Calculated properties

reactant complex of the gas-phase abstraction Rh(acac)3 + CH3 → Rh(CH3C(O)CHC(CH2)O)(acac)2 + CH4, doublet; acac: acetylacetonate by ωB97X-D3(BJ) -> C-H distance (bond that the reaction breaks) 1.10 Å, C-H Mayer bond order (bond that the reaction breaks) 0.94, C-H distance (bond that the reaction forms) 2.97 Å, C-H Mayer bond order (bond that the reaction forms) 0.00
product complex of the gas-phase abstraction Cu(hfac)(cod) + OH → Cu(cyclo[CH2CH2CHCHCH2CHCHCH])(hfac) + H2O, doublet; cod: 1,5-cyclooctadiene, hfac: hexafluoroacetylacetonate by ωB97X-D3(BJ) -> C-H distance (bond that the reaction breaks) 3.09 Å, C-H Mayer bond order (bond that the reaction breaks) 0.00, O-H distance (bond that the reaction forms) 0.97 Å, O-H Mayer bond order (bond that the reaction forms) 1.00
saddle point for the gas-phase In(CH₃)₃ + O → In(CH₂)(CH₃)₂ + OH abstraction reaction, triplet pathway by ωB97X-D3(BJ) -> C-H distance (breaking bond) 1.32 Å, C-H Mayer bond order (breaking bond) 0.50, O-H distance (forming bond) 1.18 Å, O-H Mayer bond order (forming bond) 0.48